formula, space group, system, theory, result
FrCdI3, "C2/m, monoclinic", "(001) facet, 12.2 Å thick", HSE06, mean nearest-neighbour distance 3.024 Å; geometric slab thickness excluding atomic radii 9.340 Å; min. internuclear distance 2.742 Å
TiSi3TaC5, "P3m1, trigonal", "Zr atom occupying a Ta lattice site (Zr_Ta), site fraction 1/4", BEEF-vdW, DOS within ~0.4 eV of EF 0.204 states/eV per atom